Calculations on the sublimation 1/2 Al2(NHtBu)2(NMe2)4(s) → AlC8H22N3(g) (P21/c molecular crystal with 2 formula units in the primitive unit cell) with PBE0-D4//rev-vdW-DF2 (remark: the same calculation in rev-vdW-DF2 missed its lab check on differences between like compounds) yield a ΔH_sub(298 K) of 177.7 kJ/mol.
With r²SCAN+rVV10//rev-vdW-DF2, we obtain for solid C16H41N3Si3 (SMILES CC(C)N=C(N(C(C)C)[Si](C)(C)C)N([Si](C)(C)C)[Si](C)(C)C) (molecular crystal, space group P-1, 2 formula units per primitive cell) (remark: the same calculation in rev-vdW-DF2 missed its lab check on differences between like compounds) a ΔH_sub(298 K) of 112.1 kJ/mol.
With r²SCAN-D4//rev-vdW-DF2, we obtain for the sublimation 1/2 Al2(C7H17N2O)2(Me)4(s) → AlC9H23N2O(g) (C7H17N2O has SMILES CN(C)CC([O-])CN(C)C) (P-1 molecular solid, Z(prim) = 1, packing assumed isostructural with the In analogue (hypothetical), ordered approximant of a disordered structure) (remark: the same calculation in rev-vdW-DF2 missed its lab check on differences between like compounds) a ΔH_sub(298 K) of 121.8 kJ/mol.
Calculations on solid Pd(C8H5F3NO)2 (C8H5F3NO has SMILES [O-]C(=Cc1ccccn1)C(F)(F)F) (molecular crystal, space group P-1, 2 formula units per primitive cell) with r²SCAN+rVV10//rev-vdW-DF2 (remark: the same calculation in rev-vdW-DF2 missed its lab check on differences between like compounds) yield a ΔH_sub(298 K) of 162.5 kJ/mol.
Calculations on solid Hf(C6H10NO2)2(OtBu)2 (C6H10NO2 has SMILES CC([O-])=CC(=O)N(C)C) (hypothetical molecular crystal built by substitution into the Ti analogue's structure, C2/c, 2 f.u. per primitive cell) with r²SCAN-D4//rev-vdW-DF2 (remark: the same calculation in rev-vdW-DF2 missed its lab check on differences between like compounds) yield a ΔH_sub(298 K) of 137.1 kJ/mol.